Computed values

According to PBEsol on HSE06 geometries, the C_Al–V_O complex in α-Al2O3 (space group R-3c, No. 167) (charge 0, spin 1/2, about C1 symmetry, nucleus: Al with 5 O at 1.85 to 2.00 Å and 1 C at 2.23 Å, 2.23 Å from the atom with the most spin) (remark: this charge is never the stable one; the sign means little, as η is near 1) has a quadrupole coupling eQVzz/h of ²⁷Al of -3.90 MHz. According to PBEsol + harmonic transition-state theory on rescaled r²SCAN geometries and vibrations, interstitial hydrogen diffusion in Ag (space group Fm-3m, No. 225) (no tunneling) (remark: the same calculation in r2SCAN missed its lab check on activation energies) has a log10 of the diffusivity in m²/s (100 °C) of -10.7, a log10 of the diffusivity in m²/s (400 °C) of -8.8, a log10 of the diffusivity in m²/s (800 °C) of -8.0, an activation energy of diffusion (Arrhenius slope at 400 °C) of 0.29 eV and a log10 of the diffusion prefactor D0 in m²/s (400 °C) of -6.6.